Computed values

According to r²SCAN, IrSi (iridium monosilicide) in Pnma, No. 62 has an incompressibility of 242 GPa.
At the PBEsol on r2SCAN+rVV10 geometries level, a vacuum-separated Hf0.5Zr0.5O2 (101) slab containing 6 cation planes and constructed from the tetragonal structure (space group P42/nmc) (indexed on a 3.6 × 3.6 × 5.2 Å cell, Hf and Zr in alternate planes, with 2 H2O taken up on each face, doped with 2 La for Hf and 1 O vacancy per 45 Å² cell, dopants in the middle layers) (remark: not checked against measurements; the doped film is only metastable; sensitive to the arrangement of H; its sign can depend on which middle layer the dopants took) shows a ΔE_vac(doped) − ΔE_vac(undoped), both taken as the originally higher-E_vac face minus the originally lower one of -0.03 eV.
According to HSE06, a Si vacancy defect near the (111) Si/Si3N4 interface (site with 4 bonded Si neighbours, 1.7 Å into Si from interface 1) (remark: one site in one model; the defect moves or rebonds away from this site) has a M_tot (spin) for charge state 0 of 0.00 Bohr magnetons and a shortest Si-Si distance across the vacancy in charge state 0 of 3.02 Å.
According to HSE06 on r2SCAN geometries, an O atom (bonded to 2 Ga and 1 Zn; 3.55 Å from the defect) at interstitial H (charge -1; as H on metal; nearest metals Zn at 1.6 Å, Zn at 1.8 Å, Zn at 2.9 Å, In at 3.3 Å and Ga at 3.5 Å) in amorphous In-Ga-Zn oxide (In:Ga:Zn = 1:2:1) (remark: such values missed their lab check; a learned potential made the glass; usually not the lowest form at this charge; includes a lasting rearrangement of the glass) has a ¹⁷O C_Q of 4.08 MHz.
According to HSE06, Hf on Al's site next to interstitial H in α-Al2O3 in R-3c (net spin 1 μB at charge +1 and 0 μB at charge 0) (remark: one charge is never the lowest (negative U)) has a configuration coordinate displacement ΔQ for the +1/0 transition of 2.22 amu^½ Å and a peak atomic displacement for the +1/0 charge-state pair of 0.22 Å.
According to transition-state theory on rev-vdW-DF2//r2SCAN+rVV10, the reaction Ge-H* + ZnEt2 → Ge-Et* + ZnHEt (ligand's swap with surface hydrogen) on Ge(100)-(2×1), with one H on each dimer atom (1.28 nm² cell) (remark: not checked against measurements) has a log10 of the rate constant in s⁻¹ from the adsorbed state at 100 °C of -5.2, a log10 of the rate constant in s⁻¹ from the adsorbed state at 200 °C of -1.6, a log10 of the rate constant in s⁻¹ from the adsorbed state at 300 °C of 0.8 and a log10 of the rate constant in s⁻¹ from the adsorbed state at 400 °C of 2.5.
According to ωB97X-D3(BJ), an intermediate in the gas-phase ligand-exchange reaction NiCl2 + AlH(CH3)2 → NiHCl + Al(CH3)2Cl (spin triplet, original bonds retained alongside the new ones) has an Al-Cl bond distance (bond that forms during the reaction) of 2.31 Å and a Mayer bond order of the new Al–Cl bond made by the reaction of 0.56.
At the r2SCAN molecular dynamics level, one impact of a neutral 25 eV He atom on pristine tungsten (100) surface (incidence ⊥ surface, top-layer W 0.93 Å off the incident axis, another W 1.44 Å off it at depth 1.5 Å, slab T = 0 K, depth from the top host atom (+ below, − above)) (remark: one trajectory, not a mean) shows an instantaneous slab kinetic energy (t = 0.4 fs) of 0.00 eV, an instantaneous slab kinetic energy (t = 2.2 fs) of 0.00 eV, an instantaneous slab kinetic energy (t = 4.1 fs) of 0.00 eV, an instantaneous slab kinetic energy (t = 6 fs) of 0.00 eV, an instantaneous slab kinetic energy (t = 8 fs) of 0.03 eV and an instantaneous slab kinetic energy (t = 10.4 fs) of 0.34 eV.
According to HSE06 on r2SCAN geometries, an O atom (bonded to 2 In and 1 Zn; 2.82 Å from the defect) at interstitial H (charge -1; as a hydroxyl; nearest metals Zn at 2.1 Å, Zn at 2.3 Å, Zn at 2.4 Å, In at 2.5 Å and In at 2.7 Å) in amorphous oxide with a metal composition of In:Ga:Zn = 2:1:3 (remark: such values missed their lab check; a learned potential made the glass; the structure isn't a minimum in HSE06; metals trap two of the electrons, and in HSE06 such forms are almost never as stable as charge +1; includes a lasting rearrangement of the glass) has a ¹⁷O C_Q of 3.54 MHz.
At the r²SCAN level, the Pt_i defect in zinc-blende indium phosphide (uncharged) shows a Pt–P distance to the 2 nearest P neighbors of 2.38 Å, a d_NN(Pt–In) of 2.57 Å, a d(Pt–P) for the 3rd nearest P atom of 2.71 Å and a platinum–indium separation for the 2nd to 3rd closest neighbouring indium atoms of 2.76 Å.
At the HSE06 level, the Si_Hf-Ta_Hf complex in ordered Hf0.5Zr0.5O2 in Pc, No. 7 (polar orthorhombic phase, Hf and Zr in alternate (001) planes, charge 0, spin 1/2, about C1 symmetry, nucleus: Zr with 7 O at 2.06 to 2.26 Å, 3.35 Å from the atom with the most spin) (remark: not checked against measurements; this charge is never the stable one; the sign means little, as η is near 1) shows a C_Q(⁹¹Zr) of -19.7 MHz and a η of 0.92.
According to LAK on r2SCAN geometries, an In atom (neighbours O at 2.05, 2.10, 2.13, 2.18 and 2.19 Å; nearest metal Zn at 2.99 Å; 4.66 Å from the defect) at an O vacancy holding one H (charge 0; as H on metal; the missing O was bonded to 2 In and 1 Ga; nearest metals Ga at 1.9 Å, In at 2.3 Å, In at 2.4 Å, In at 2.9 Å and Ga at 3.2 Å) in low-density amorphous InGaZnO4 (5.24 g/cm³) (remark: not checked against measurements; a learned potential made the glass; the isotropic part lacks core polarization; this form is never the stable one in HSE06) has a ¹¹⁵In isotropic hyperfine coupling constant of 79.0 MHz, a principal hyperfine parameter A_ii of ¹¹⁵In (smallest in magnitude) of 77.0 MHz, a principal hyperfine parameter A_ii of ¹¹⁵In (second largest in magnitude) of 78.0 MHz and a largest-magnitude eigenvalue of the In-115 hyperfine matrix of 81.0 MHz.
According to B3LYP-D4/C-PCM, the aqueous oxidation of the Si-Si bond of SiH(OSiH3)2-SiH3 (a cluster model of silicon's native oxide) by ClO⁻ (3 further explicit waters, etchant at 1 mol/L, multistep oxidation) (remark: this method missed its lab check; only the oxidant's O transfer was searched, and its Cl transfer may be much faster) has a ΔG at 25 °C from the lower to the upper of the two points defining the ωB97M-V barrier of 42.3 kJ mol⁻¹.
According to r2SCAN-D4//ωB97X-D3(BJ), the gas-phase abstraction Cu(P(CH3)3)Cp + Cl → Cu(P(CH2)(CH3)2)Cp + HCl (remark: the same calculation in ωB97M-V missed its lab check on transition metals' reaction enthalpies) has a 298 K reaction enthalpy of -32.4 kJ mol⁻¹.
At the PBEsol level, the band of the antisymmetric Ru-C stretch of CH bonded to two C and Ru (mixed with the skeletal bend at CH bonded to two C and Ru; 2 modes per cell) at the reacting site after the step RuCp2 → Ru(C5H5)* + C5H5* on bare Ir(111) (1.0 nm² cell) (remark: such values missed their lab check in r2SCAN+rVV10; the product may have lower forms) shows a harmonic freq. (intensity-weighted avg.) of 336 cm^-1.
According to HSE06 at r2SCAN's lattice, interstitial H next to interstitial H in cubic Sc2O3 in Ia-3 (charge 0, C1 symmetry) (remark: the structure may be metastable in r2SCAN) has a bond length r(H–H) in the defect center of 0.743 Å.
At the HSE06 level, Fe on Y's site in cubic Y2O3 in Ia-3 (on the Y site with 6 O neighbours at a mean 2.28 Å, net spin 4 μB at charge -1 and 3 μB at charge -2, in a metastable form at charge -1) (remark: such energies were too low in their lab check) shows a vertical optical transition energy for electron ionization at q = -2 of 1.81 eV.
At the ωB97M-V//ωB97X-D3(BJ) level, the protolytic elimination of CH4 from Pt(CH3)2(CO)2 + HCOOH to form Pt(HCOO)(CH3)(CO)2 in the gas phase (remark: this method missed its lab check on activation energies) shows an activation enthalpy ΔH‡ at 298 K for the singlet pathway from isolated reactants of 107.5 kJ mol⁻¹.
According to LDA, Be-doped rock-salt SrO (1 Be replacing Sr in 16 formula units) (zero-stress R3m structure, a_pc ≤ b_pc ≤ c_pc, single domain, fixed strain, T = 0 K) (remark: the same calculation in r2SCAN+rVV10 missed its lab check) has a ⟨ε_s⟩ of 16.5, an ε_s along a of 16.5, a static dielectric constant along b of 16.5 and a c-axis static dielectric constant of 16.5.
At the HSE06 level, interstitial Si atom in the vicinity of the SiO2/Si3N4 interface (1.8 Å into the amorphous SiO2 from interface 1, bonded to 1 N + 2 O + 1 Si at charge +2, bonded to 2 O + 2 Si at charge 0) (remark: one site in one model; the defect moves or rebonds away from this site) shows a M_tot (spin) for charge state +2 of 0.00 Bohr magnetons, a shortest interatomic distance from the Si atom to a bonded neighbour, O, charge state +2 of 1.632 Å and an atomic charge of Si in the intrinsic atomic orbital basis, charge state +2 of 1.22 e.
At the binary-encounter-Bethe (BEB) theory on G0W0 levels//ωB97X-D3(BJ) level, gaseous CrCp(CO)2(NO) (name: dicarbonyl(cyclopentadienyl)(nitrosyl)chromium) (remark: not checked against measurements) shows a Maxwellian electron-impact ionization rate coefficient at T_e = 2 eV of 8.9e-16 m³/s, a Maxwellian electron-impact ionization rate coefficient at T_e = 3 eV of 5.7e-15 m³/s, a Maxwellian electron-impact ionization rate coefficient at T_e = 5 eV of 3.2e-14 m³/s and a Maxwellian electron-impact ionization rate coefficient at T_e = 10 eV of 1.6e-13 m³/s.
At the r2SCAN+rVV10 level, the band of the O-H stretch of hydrogen-bonded OH bonded to Ge (the higher in wavenumber of 2 such; one mode per cell) at the reacting site before the step Ge-O-H* + Hf(NMe2)4 → Ge-O-Hf(NMe2)3* + HNMe2 (earlier: GeCl4 binds at O-H and loses Cl as HCl, then H2O replaces the grafted group's Cl with OH, releasing HCl (three times)) on OH-terminated α-cristobalite SiO2(101) with 4.9 single Si-OH groups per nm² (slab model with a cell area of 1.6 nm²) shows a mean length of the bonds involved in the stretch of 0.978 Å, a bond-projected interatomic force constant in Cartesian coordinates of 42.7 eV/Å² and a H-bond contact distance between H and O of 1.90 Å.
According to RPBE//rev-vdW-DF2, the surface reaction HCOOH(ads) → HCO(ads) + OH(ads) on CH2CHCHCH2-covered Ru(0001) (2.0 CH2CHCHCH2 per nm²) (periodic surface cell of 1.02 square nanometres) has an activation energy (E_a) relative to the adsorbed reactant state of 0.56 eV and a coverage-induced shift of the transition-state energy from its clean-surface value, both relative to the gas phase of 0.13 eV.
According to LDA on r2SCAN+rVV10 geometries, a shorted capacitor of polar (Pca21) HfO2 (001) between Rh(111) electrodes (8 cation planes thick, fcc Rh strained to fit the film, abrupt single-domain model, polarization counted from cubic fluorite) (remark: the same calculation in HSE06 missed its lab check; the electrode is strained by up to 5.8%) has a φ_Bp at the interface where P points from the film into the electrode of 1.62 eV.
At the r2SCAN on r2SCAN+rVV10 geometries level, an I atom (bonded to Ti of the surface) of reacted SiH2I2 (split into H2ISi (on O) and I (on Ti)) on hydroxylated anatase TiO2(001) slab with 4.7 terminally bound OH per nm² of surface (0.78 nm⁻² coverage) (remark: the real surface's full reconstruction is left out; other products may be lower) shows a Bader effective charge of iodine in the ground state of -0.50 e, a Bader charge on core-ionised I, counting the hole's positive charge of 0.12 e and a Bader electrons gained by the adsorbate upon core-hole creation (overestimates the charge transfer) of 0.33.
According to HSE06, the N_O defect in ZrSiO4 (zirconium silicate) in I41/amd, No. 141 (charge +3, spin 1, about C1 symmetry, nucleus: O with 1 Si at 1.63 Å and 2 Zr at 2.12 to 2.35 Å, 2.7 Å from the atom with the most spin) (remark: this charge is never the stable one; a lower, rearranged state exists) has a smallest-magnitude principal value of the ¹⁷O hyperfine tensor of -2.13 MHz, an intermediate-magnitude principal value of the ¹⁷O hyperfine tensor of -2.22 MHz, a principal component of A(¹⁷O) with the largest absolute value of -8.95 MHz and a core contribution to the ¹⁷O Fermi contact term of 1.54 MHz.
At the PBEsol on HSE06 geometries level, the Ge_Zr-Ge_Zr complex in monoclinic zirconia in P21/c, No. 14 (charge +1, spin 1/2, about Ci symmetry, nucleus: Zr with 7 O at 2.01 to 2.31 Å, 2.26 Å from the atom with the most spin, mean of 2 alike) (remark: the isotropic part is numerically unsure by about 3 MHz; the isotropic part lacks core polarization) shows a ⁹¹Zr Fermi contact term A_iso of 2.12 MHz.
According to RPBE-D3(0) on r2SCAN+rVV10 geometries, one Br atom on free-standing graphene with a divacancy whose 4 rim atoms each carry one H (remark: barely checked against measurements) has a BE at the most stable site (vs. gas-phase atom, positive if bound) of 0.95 eV, a deepest-site binding energy relative to ½ Br2 (negative if favourable) of 0.17 eV and a ΔE vs a pristine-sheet adatom (deepest site) of -0.14 eV.
According to transition-state theory on rev-vdW-DF2//r2SCAN+rVV10, the etch step (*N)3Si(NH2) + HF(g) + H2O(g) → (*N)2SiF(NH2) + *NH + H2O(g) (HF breaking the Si-N back bond, with H2O as the proton's relay) on a-Si3N4 with 4.3 NH2/nm² and 4.3 NH/nm² (four-coordinate Si site, Si-N = 1.72/1.75/1.77/1.77 Å in the initial state, 1.77 Å bond dissociates, 1.16 nm² periodic cell) (remark: r2SCAN+rVV10 missed its lab check on barriers; a higher saddle may lie on the way; a lower path may exist; a proton is already shared or passed in the adsorbed state; its edge-sharing tetrahedra may be unusually reactive; one patch of a glass that a learned potential made; one site of one small amorphous model; the surface is metastable, as it has a lower form) has a log10 of the rate constant in s⁻¹ for reaction from the adsorbed state at 25 °C of -19.7, a log10 of the rate constant in s⁻¹ for reaction from the adsorbed state at 250 °C of -5.6 and a log10 of the rate constant in s⁻¹ for reaction from the adsorbed state at 600 °C of 1.9.
According to binary-encounter-Bethe (BEB) theory on G0W0 levels//ωB97X-D3(BJ), gaseous CH3CF2CH3 (name: 2,2-difluoropropane) (remark: not checked against measurements) has an electron energy E_max at peak ionization cross section of 94 eV.
According to BEEF-vdW on rev-vdW-DF2 geometries, an ordered monolayer of the amine C10H6F17N (R-NH2 → RNH2*, R = 1H,1H,2H,2H-perfluorodecyl) on bare CoSi2(111), ending in a Si-Co-Si trilayer (2-molecule cell, 3.28 molecules/nm²) (remark: this kind of calculation missed its lab check; such changes were mostly too negative) has a work function change upon coating of -1.83 eV.
At the HSE06 at r2SCAN's lattice level, the Hf_Al-O_N complex in wurtzite aluminum nitride in P63mc, No. 186 (charge -2, C1 symmetry, atom: the defect's O, with 3 Al and 1 Hf as neighbours) shows a highest single-atom vibrational wavenumber in a 72-site cell with one k-point and all other atoms frozen of 667 cm^-1.